DFT results

Within HISS, the point defect Co_In in cubic indium oxide (In site, CN = 6 (O), d_avg = 2.18 Å, M = 1 μB (q = +1), 2 μB (q = 0), metastable at q = 0) (remark: a lower electronic state was found; the host also self-traps holes; such values missed their lab check) is found to have a vertical emission energy if radiative (hole capture at charge 0) of 0.26 eV and a vertical photoionization energy (hole release from charge +1) of 2.41 eV.
Within HISS, the point defect Re_W in 2H-tungsten diselenide (space group P6₃/mmc) (net magnetization 0 μB (q = +1), 1 μB (q = 0)) (remark: such values missed their lab check) is found to have a vertical emission energy if radiative (electron capture at charge +1) of 0.29 eV, a vertical photoionization energy (electron release from charge 0) of 0.86 eV, a vertical emission energy if radiative (hole capture at charge 0) of 0.68 eV and a vertical photoionization energy (hole release from charge +1) of 1.25 eV.